Simulation summary

Formula  Space group  Case  Functional  Result  experiment
monoclinic TaAlB  C2/c  Ga at the B position (GaB), 1-in-10 replacement  r2SCAN  lattice constant a 3.350 Å; lattice constant b 14.57 Å; lattice constant c 3.152 Å; mean distance from the doped site to its 2 nearest neighbours 2.066 Å; change in volume per atom 3.088 %  -
ZrMo2O8  C2/c  Sc substituting for Zr, 1 in 4  r2SCAN  lattice constant a 11.49 Å; lattice constant b 7.904 Å; lattice constant c 7.505 Å; mean distance from the doped site to its 8 nearest neighbours 2.226 Å; change in volume per atom 0.032 %  -
hexagonal Y₂CSe  P6₃/mmc  Cl at the Se position (ClSe), 1-in-8 replacement  r2SCAN  lattice constant a 3.751 Å; lattice constant c 13.27 Å; mean distance from the doped site to its 6 nearest neighbours 2.983 Å; change in volume per atom -0.611 %  -
cubic Co₈N  Fm3̄m  -  r2SCAN  lattice constant a 7.172 Å  -
rock-salt TmSb  -  -  PBEsol  lattice constant a 6.122 Å; density 8.417 g/cm³; mean distance to the nearest neighbour 3.061 Å; shortest distance between two atoms 3.061 Å  a = 6.083 Å (NaCl type)
AlB2N3  P-4m2  Si substituting for B (site 2 of 2), 12.5% Si  r2SCAN  lattice constant a 2.761 Å; lattice constant c 11.91 Å; mean distance from the doped site to its 4 nearest neighbours 1.742 Å; change in volume per atom 4.193 %  -
tetragonal LaIr₂Ga₂  P4/nmm  -  r2SCAN  lattice constant a 4.310 Å; lattice constant c 10.19 Å  -
orthorhombic ZrO₂  Pca2₁  Cd at the Zr position (CdZr), 12.5% Cd-doped  r2SCAN  lattice constant a 5.283 Å; lattice constant b 5.115 Å; lattice constant c 5.142 Å; mean distance from the doped site to its 7 nearest neighbours 2.332 Å; change in volume per atom 1.613 %  -
rhombohedral V₂S₃  R3̄c  -  PBEsol  lattice constant a 5.575 Å; lattice constant c 16.66 Å; density 4.399 g/cm³; mean distance to the nearest neighbour 2.303 Å; shortest distance between two atoms 2.303 Å  V2S3 (phase not stated): density = 4.72 g/cm³ (294 K)
orthorhombic Ta₅Ti₃C₈  C222  Mg at the Ti position (MgTi) (site 2 of 2), 1-in-6 replacement  r2SCAN  lattice constant a 6.254 Å; lattice constant b 8.853 Å; lattice constant c 6.254 Å; mean distance from the doped site to its 6 nearest neighbours 2.245 Å; change in volume per atom 0.532 %  -
Hf4SSeTe6  Pm  In substituting for Hf (site 2 of 4), 12.5% In  r2SCAN+D3(BJ)  lattice constant a 6.652 Å; lattice constant b 3.878 Å; lattice constant c 13.83 Å; mean distance from the doped site to its 6 nearest neighbours 2.987 Å; change in volume per atom 1.767 %  -
tetragonal ZrNbSi₂As₂  P4mm  W at the Zr position (WZr), 1-in-4 replacement  r2SCAN  lattice constant a 3.533 Å; lattice constant c 8.040 Å; mean distance from the doped site to its 9 nearest neighbours 2.700 Å; change in volume per atom -2.314 %  -